At the harmonic transition-state theory on rev-vdW-DF2 level, the reaction Ru(CH2CHCHCH2)(PhEt)* → Ru(CH2CHCHCH)(PhEt)* + H* on Ru(10-11) (PhEt: ethylbenzene) (remark: this method missed its lab check on barriers; an adsorbate's ring lies on the surface, and has nearly left its metal) shows a log10 of the rate constant of the forward reaction in s⁻¹ at 200 °C of 10.6, a log10 of the rate constant of the forward reaction in s⁻¹ at 300 °C of 11.0 and a log10 of the rate constant of the forward reaction in s⁻¹ at 400 °C of 11.3.
At the harmonic transition-state theory on optB88-vdW//rev-vdW-DF2 level, the bond scission of adsorbed CH₂CC that gives CH₂* and C2* on the Al-terminated (100) surface of NiAl (remark: the same calculation in rev-vdW-DF2 missed its lab check on barriers) shows a log10 of the rate constant of the forward reaction in s⁻¹ at 200 °C of -3.4, a log10 of the rate constant of the forward reaction in s⁻¹ at 300 °C of -0.4, a log10 of the rate constant of the forward reaction in s⁻¹ at 400 °C of 1.7 and a log10 of the reverse rate coefficient in s⁻¹ per surface site at 300 °C, for unit coverages of the reacting species of -1.2.
At the harmonic transition-state theory on RPBE//rev-vdW-DF2 level, the dissociation of adsorbed HCOOH to adsorbed HCO and OH on the Ir(111) surface with CO preadsorbed at a coverage of 7.8 nm⁻² (1.03 nm² cell) (remark: the layer rearranges into a higher form than its reference, and a lower one may exist; the reactant is unbound in this method, so this means little) shows a log10 of the rate constant of the forward reaction in s⁻¹ at 200 °C of 1.9, a log10 of the rate constant of the forward reaction in s⁻¹ at 300 °C of 3.7 and a log10 of the rate constant of the forward reaction in s⁻¹ at 400 °C of 4.9.
According to harmonic transition-state theory on rev-vdW-DF2, the reaction CH3CH2I* → CH3CHI* + H* on Mo(110) precovered with 2.3 (Cp) per nm² (1.75 nm² cell) (remark: this method missed its lab check on clean surfaces' barriers; only an estimate, as no saddle converged; may be too fast, as any rise to the separated fragments isn't counted; a reactant or product has no intact minimum; further bonds break past the saddle) has a log10 of the rate constant of the forward reaction in s⁻¹ at 200 °C of 10.4, a log10 of the rate constant of the forward reaction in s⁻¹ at 300 °C of 10.7 and a log10 of the rate constant of the forward reaction in s⁻¹ at 400 °C of 10.9.
According to harmonic transition-state theory on RPBE//rev-vdW-DF2, the reaction Ru(dmbd)(CO)3* → Ru(CH3C(CH2)C(CH2)CH2)(CO)3* + H* on Al-terminated RuAl(100) precovered with 4.3 C2H5 per nm² (1.61 nm² cell, dmbd: 2,3-dimethylbutadiene) (remark: may be too fast, as any rise to the separated fragments isn't counted; the reactant is unbound in this method, so this means little) has a log10 of the rate constant of the forward reaction in s⁻¹ at 200 °C of -27.5, a log10 of the rate constant of the forward reaction in s⁻¹ at 300 °C of -20.9 and a log10 of the rate constant of the forward reaction in s⁻¹ at 400 °C of -16.2.
At the harmonic transition-state theory on RPBE//rev-vdW-DF2 level, the reaction Ni(acac)* + H* → Ni* + Hacac* on Al-terminated Ni2Al3(10-11) (Hacac: acetylacetone (enol), acac: acetylacetonate) (remark: the barrier may be far too high, as the path may not begin at the reactant's lowest pose; only an estimate, as no saddle converged) shows a log10 of the forward rate coefficient in s⁻¹ per surface site at 200 °C, for unit coverages of the reactants of -8.8, a log10 of the forward rate coefficient in s⁻¹ per surface site at 300 °C, for unit coverages of the reactants of -5.0, a log10 of the forward rate coefficient in s⁻¹ per surface site at 400 °C, for unit coverages of the reactants of -2.3 and a log10 of the reverse rate coefficient in s⁻¹ per surface site at 300 °C, for unit coverages of the reacting species of 3.2.
At the harmonic transition-state theory on r²SCAN+rVV10//rev-vdW-DF2 level, the reaction NiCp(NO)* → Ni(Cp)* + NO* on Ni/Si-terminated NiSi(111) precovered with 5.2 Cl per nm² (1.16 nm² cell) (remark: the same calculation in rev-vdW-DF2 missed its lab check on clean surfaces' barriers; the layer rearranges into a higher form than its reference, and a lower one may exist; the search may have missed a lower arrangement of the layer; may be too fast, as any rise to the separated fragments isn't counted) shows a log10 of the rate constant of the forward reaction in s⁻¹ at 200 °C of 7.1, a log10 of the rate constant of the forward reaction in s⁻¹ at 300 °C of 8.0, a log10 of the rate constant of the forward reaction in s⁻¹ at 400 °C of 8.7 and a decadic logarithm of the reactive sticking coefficient at 300 °C in the absence of blocking by the layer of 0.0.
At the harmonic transition-state theory on rev-vdW-DF2 level, the reaction TaNI3* → TaI3* + N* on N-terminated ε-TaN(10-11) (remark: this method missed its lab check on barriers) shows a log10 of the rate constant of the forward reaction in s⁻¹ at 200 °C of -16.2, a log10 of the rate constant of the forward reaction in s⁻¹ at 300 °C of -11.2, a log10 of the rate constant of the forward reaction in s⁻¹ at 400 °C of -7.6 and a log10 of the reverse rate coefficient in s⁻¹ per surface site at 300 °C, for unit coverages of the reacting species of -6.4.
According to harmonic transition-state theory on r²SCAN+rVV10//rev-vdW-DF2, CH₂CHCHCH₂* → CH₂CHCHCH* + H* on the Si-terminated (101̄1) surface of hexagonal MoSi₂ (remark: the same calculation in rev-vdW-DF2 missed its lab check on barriers) has a log10 of the rate constant of the forward reaction in s⁻¹ at 200 °C of 8.1, a log10 of the rate constant of the forward reaction in s⁻¹ at 300 °C of 8.8, a log10 of the rate constant of the forward reaction in s⁻¹ at 400 °C of 9.3, a log10 of the reverse rate coefficient in s⁻¹ per surface site at 300 °C, for unit coverages of the reacting species of 6.0 and a log10 of the reaction probability per incident gas molecule at 300 °C of 0.0.
At the harmonic transition-state theory on r²SCAN+rVV10//rev-vdW-DF2 level, the reaction SiH2Cl2* → SiHCl2* + H* on Co/Si-terminated CoSi(100) precovered with 8.5 Cl per nm² (1.17 nm² cell) (remark: the same calculation in rev-vdW-DF2 missed its lab check on clean surfaces' barriers; the surface itself rearranges; it may split as it lands; the energy of spin polarization is rev-vdW-DF2's; getting through the layer probably has a higher barrier; the slab's lower magnetic state isn't used) shows a log10 of the rate constant of the forward reaction in s⁻¹ at 200 °C of 3.1, a log10 of the rate constant of the forward reaction in s⁻¹ at 300 °C of 4.6 and a log10 of the rate constant of the forward reaction in s⁻¹ at 400 °C of 5.6.
At the harmonic transition-state theory on optB88-vdW//rev-vdW-DF2 level, HCOOH* → HCO* + OH* on the Rh(111) surface with 1.9 (Cp) nm⁻² preadsorbed (1.57 nm² cell) (remark: the same calculation in rev-vdW-DF2 missed its lab check on clean surfaces' barriers; an adsorbed state may be short-lived) shows a log10 of the rate constant of the forward reaction in s⁻¹ at 200 °C of 8.9, a log10 of the rate constant of the forward reaction in s⁻¹ at 300 °C of 9.5 and a log10 of the rate constant of the forward reaction in s⁻¹ at 400 °C of 9.8.
According to harmonic transition-state theory on RPBE//rev-vdW-DF2, (CH₃)₃CNH* dissociation into CH₃C(CH₃)NH* and CH₃* on the Hf/N-terminated HfN(100) surface has a log10 of the rate constant of the forward reaction in s⁻¹ at 200 °C of -1.8, a log10 of the rate constant of the forward reaction in s⁻¹ at 300 °C of 0.8, a log10 of the rate constant of the forward reaction in s⁻¹ at 400 °C of 2.6 and a log10 of the reverse rate coefficient in s⁻¹ per surface site at 300 °C, for unit coverages of the reacting species of -1.3.